Computed values

| Crystal | System | Functional | Remark | Result |
|---|---|---|---|---|
| the gas-phase reaction P(NEt2)3 + NH3 → P(NH2)(NEt2)2 + HNEt2 | - | ωB97M(2)//PBE0-D3(BJ) | not checked against measurements; the barrier from the reactants' complex may be much higher | Δ‡H (one step, 298 K, from separated reactants) 212.9 kJ mol⁻¹ |
| vapor-phase conversion of IrH(CO)3 into IrH2Cl(CO)3 via HCl oxidative addition | - | CCSD(T)//ωB97X-D3(BJ) | the same calculation in ωB97M-V missed its lab check on activation energies; its basis overbinds saddles with such heavy atoms, so the barrier is probably too low | activation enthalpy at 298 K relative to the separated reactants on the singlet surface 39.1 kJ mol⁻¹ |
| gas-phase reaction SiH3Cl + H2O → SiH3(OH) + HCl | - | ωB97M(2)//PBE0-D3(BJ) | not checked against measurements; the barrier from the reactants' complex may be much higher | Δ‡H (one step, 298 K, from separated reactants) 86.1 kJ mol⁻¹ |
| gas-phase reaction GaMe2(OtBu) → GaMe2(OH) + Me2C=CH2 | - | ωB97M-V//PBE0-D3(BJ) | not checked against measurements | one-step enthalpic barrier at 298 K 251.9 kJ mol⁻¹; one-step free-energy barrier, ΔG‡, at T = 298 K and p = 1 bar 248 kJ mol⁻¹; one-step free-energy barrier, ΔG‡, at T = 500 K and p = 1 bar 246 kJ mol⁻¹; one-step free-energy barrier, ΔG‡, at T = 700 K and p = 1 bar 244 kJ mol⁻¹ |
| the gas-phase reaction SiHMe(OEt)2 + HF → SiHMeF(OEt) + EtOH | - | ωB97M(2)//PBE0-D3(BJ) | not checked against measurements; the barrier from the reactants' complex may be much higher | Δ‡H (one step, 298 K, from separated reactants) 49.0 kJ mol⁻¹ |
| the gas-phase reaction IrI3 + NH3 → IrI2(NH2) + HI | - | CCSD(T)//PBE0-D3(BJ) | not checked against measurements; a ground state's spin is unsure; the program warned about an electronic state; the products need a change of spin; the barrier from the reactants' complex may be much higher | Δ‡H (one step, 298 K, from separated reactants) 6.3 kJ mol⁻¹ |
| ligand-exchange pathway from SiH(CH3)3 + AlH3 to SiH2(CH3)2 + AlH2(CH3) in the gas phase | - | CCSD(T)//ωB97X-D3(BJ) | not checked against measurements | activation enthalpy at 298 K relative to the separated reactants on the singlet surface 82.7 kJ mol⁻¹ |
| the gas-phase reaction RuF3 + NH3 → RuF2(NH2) + HF | - | ωB97M(2)//PBE0-D3(BJ) | not checked against measurements; the saddle lies below the separated products; the reactants first form a complex; the products need a change of spin; the barrier from the reactants' complex may be much higher | Δ‡H (one step, 298 K, from separated reactants) -43.6 kJ mol⁻¹ |
| gas-phase conversion of Al(C2H5)3 to Al(C2H5)2Cl via protonolysis by HCl with release of C2H6 | - | r²SCAN-D4//ωB97X-D3(BJ) | the same calculation in ωB97M-V missed its lab check on activation energies | activation enthalpy at 298 K relative to the separated reactants on the singlet surface -26.8 kJ mol⁻¹ |
| gas-phase reaction ZrCp(NMe2)3 → ZrCpH(NMe2)2 + MeN=CH2 | - | r²SCAN-D4//PBE0-D3(BJ) | not checked against measurements | one-step enthalpic barrier at 298 K 184.5 kJ mol⁻¹ |
| gas-phase reaction Rh(Me-amd)(cod) + H2 → RhH(cod) + HMe-amd | Me-amd: N,N'-dimethylacetamidinato, cod: 1,5-cyclooctadiene | ωB97M-V//PBE0-D3(BJ) | not checked against measurements; the saddle lies below the separated products; oxidative addition wasn't searched | Δ‡H (one step, 298 K, from separated reactants) 71.1 kJ mol⁻¹; one-step Gibbs free energy barrier at 298 K and 1 bar relative to the separated reactants 110 kJ mol⁻¹; one-step Gibbs free energy barrier at 500 K and 1 bar relative to the separated reactants 136 kJ mol⁻¹; one-step Gibbs free energy barrier at 700 K and 1 bar relative to the separated reactants 163 kJ mol⁻¹ |
| gas-phase reaction RuCp2 + C6H5OH → Ru(OC6H5)Cp + CpH | second reactant: a molecular model of a phenolic hydroxyl; surface modeled: an oxidised carbon mask, or a resist | PW6B95-D3(BJ)//ωB97X-D3(BJ) | not checked against measurements; the saddle lies below the separated products | activation enthalpy at 298 K relative to the separated reactants on the singlet surface 188.3 kJ mol⁻¹ |
| gas-phase reaction Zr(NMe2)3(OiPr) → Zr(NMe2)3(OH) + propene | - | PBE0-D3(BJ) | not checked against measurements | one-step enthalpic barrier at 298 K 262.9 kJ mol⁻¹; entropy change from reactants to transition state at 298 K and 1 bar, one step -2 J/(mol K) |
| vapor-phase conversion of Pt(CH3)2(CO) into PtH(CH3)2Cl(CO) via HCl oxidative addition | - | CCSD(T)//ωB97X-D3(BJ) | the same calculation in ωB97M-V missed its lab check on activation energies; its basis overbinds saddles with such heavy atoms, so the barrier is probably too low | activation enthalpy at 298 K relative to the separated reactants on the singlet surface -8.4 kJ mol⁻¹ |
| gas-phase reaction of RhCl(CO)2 with CH3CH(CH3)OH to form Rh(CH3CH(CH3)O)(CO)2 by proton transfer and HCl elimination | - | PBE0-D3(BJ)//ωB97X-D3(BJ) | the same calculation in ωB97M-V missed its lab check on activation energies; the saddle lies below the separated products | activation enthalpy at 298 K relative to the separated reactants on the singlet surface 20.4 kJ mol⁻¹ |
| gas-phase protolysis Ru(C2H5)Cp(CO)2 + HCl → Ru(C2H5)Cl(CO)2 + CpH | - | PBE0-D3(BJ)//ωB97X-D3(BJ) (ωB97X-V for some structures) | the same calculation in ωB97M-V missed its lab check on activation energies; part of the path wasn't followed, so the barrier may be higher; a lower saddle may exist | activation enthalpy at 298 K relative to the separated reactants on the singlet surface 109.5 kJ mol⁻¹ |
| gas-phase reaction CHF3 → CF2 + HF | - | RPBE//PBE0-D3(BJ) | the same calculation in ωB97M-V missed its lab check on main-group barriers | enthalpy barrier at 298 K for one step 249.3 kJ mol⁻¹ |
| gas-phase reaction Sb(OiPr)3 → SbH(OiPr)2 + Me2CO | - | PBE0-D3(BJ) | not checked against measurements | one-step enthalpic barrier at 298 K 158.1 kJ mol⁻¹; entropy change from reactants to transition state at 298 K and 1 bar, one step -7 J/(mol K) |
| gas-phase reaction Al(CH3CH(CH2)CH3)2I → Al(CH3CH(CH2)CH3)(CH3)I + CH3CHCH2 | - | ωB97M(2)//PBE0-D3(BJ) | the same calculation in ωB97M-V missed its lab check on main-group barriers | enthalpy barrier at 298 K for one step 154.0 kJ mol⁻¹ |
| gas-phase reaction MoO2Br2 + Si(OH)(CH3)(OSiH3)2 → MoO2(OSi(CH3)(OSiH3)2)Br + HBr | second reactant: a molecular model of a silanol beside a methyl; surface modeled: a low-k organosilicate | PW6B95-D3(BJ)//ωB97X-D3(BJ) | not checked against measurements | activation enthalpy at 298 K relative to the separated reactants on the singlet surface 19.1 kJ mol⁻¹ |
| gas-phase reaction BCl2(NEtMe) → BHCl2 + MeN=CHMe | - | ωB97M(2)//PBE0-D3(BJ) | not checked against measurements | one-step enthalpic barrier at 298 K 248.1 kJ mol⁻¹ |
| gas-phase reaction SiH2Cl2 + NH3 → SiH2Cl(NH2) + HCl | - | ωB97M-V//PBE0-D3(BJ) | not checked against measurements; the barrier from the reactants' complex may be much higher | Δ‡H (one step, 298 K, from separated reactants) 38.7 kJ mol⁻¹; one-step Gibbs free energy barrier at 298 K and 1 bar relative to the separated reactants 83 kJ mol⁻¹; one-step Gibbs free energy barrier at 500 K and 1 bar relative to the separated reactants 114 kJ mol⁻¹; one-step Gibbs free energy barrier at 700 K and 1 bar relative to the separated reactants 145 kJ mol⁻¹ |
| gas-phase reaction WEt5 → WHEt4 + C2H4 | - | ωB97M-V//PBE0-D3(BJ) | not checked against measurements | one-step enthalpic barrier at 298 K 87.2 kJ mol⁻¹; one-step free-energy barrier, ΔG‡, at T = 298 K and p = 1 bar 91 kJ mol⁻¹; one-step free-energy barrier, ΔG‡, at T = 500 K and p = 1 bar 93 kJ mol⁻¹; one-step free-energy barrier, ΔG‡, at T = 700 K and p = 1 bar 95 kJ mol⁻¹ |
| gas-phase reaction Ti(C5Me5)(OMe)3 + NH3 → Ti(NH2)(OMe)3 + C5Me5H | - | ωB97M-V//PBE0-D3(BJ) | not checked against measurements; the barrier from the reactants' complex may be much higher | Δ‡H (one step, 298 K, from separated reactants) 168.6 kJ mol⁻¹; one-step Gibbs free energy barrier at 298 K and 1 bar relative to the separated reactants 206 kJ mol⁻¹; one-step Gibbs free energy barrier at 500 K and 1 bar relative to the separated reactants 236 kJ mol⁻¹; one-step Gibbs free energy barrier at 700 K and 1 bar relative to the separated reactants 266 kJ mol⁻¹ |
| the gas-phase reaction WCp2H2 + NH3 → WCpH2(NH2) + CpH | - | CCSD(T)//PBE0-D3(BJ) | not checked against measurements; the saddle lies below the separated products; the barrier from the reactants' complex may be much higher | Δ‡H (one step, 298 K, from separated reactants) 191.3 kJ mol⁻¹ |
| gas-phase reaction B(OEt)3 + H2O → B(OH)(OEt)2 + EtOH | - | PBE0-D3(BJ) | not checked against measurements; the barrier from the reactants' complex may be much higher | Δ‡H (one step, 298 K, from separated reactants) 84.5 kJ mol⁻¹; activation entropy ΔS‡ at 298 K and 1 bar, elementary step, referenced to the isolated reactants -153 J/(mol K) |
| H + ZnCl2 → HCl + ZnCl (abstraction, gas phase) | - | CCSD(T)//ωB97X-D3(BJ) | the same calculation in ωB97M-V missed its lab check on activation energies; its basis overbinds saddles with such heavy atoms, so the barrier is probably too low | ΔH‡(298 K) relative to separated reactants on the doublet surface 32.4 kJ mol⁻¹ |
| gas-phase reaction Pb(OiPr)2 → Pb(OH)(OiPr) + propene | - | ωB97M-V//PBE0-D3(BJ) | not checked against measurements | one-step enthalpic barrier at 298 K 251.7 kJ mol⁻¹; one-step free-energy barrier, ΔG‡, at T = 298 K and p = 1 bar 252 kJ mol⁻¹; one-step free-energy barrier, ΔG‡, at T = 500 K and p = 1 bar 252 kJ mol⁻¹; one-step free-energy barrier, ΔG‡, at T = 700 K and p = 1 bar 251 kJ mol⁻¹ |
| gas-phase reaction Sc(N(CH3)2)3 → Sc(CH3NCH2)(N(CH3)2) + HN(CH3)2 | - | ωB97M(2)//PBE0-D3(BJ) | the same calculation in ωB97M-V missed its lab check on main-group barriers; the saddle lies below the separated products | enthalpy barrier at 298 K for one step 156.0 kJ mol⁻¹ |
| gas-phase reaction InH2Cl → InH + HCl | - | ωB97M(2)//PBE0-D3(BJ) | not checked against measurements | one-step enthalpic barrier at 298 K 193.9 kJ mol⁻¹ |
| the gas-phase reaction BH3 + H2S → BH2(SH) + H2 | - | ωB97M(2)//PBE0-D3(BJ) | not checked against measurements; the barrier from the reactants' complex may be much higher | Δ‡H (one step, 298 K, from separated reactants) 18.9 kJ mol⁻¹ |
| the gas-phase reaction GaH2(OiPr) → GaH + iPrOH | - | ωB97M(2)//PBE0-D3(BJ) | not checked against measurements | one-step enthalpic barrier at 298 K 239.4 kJ mol⁻¹ |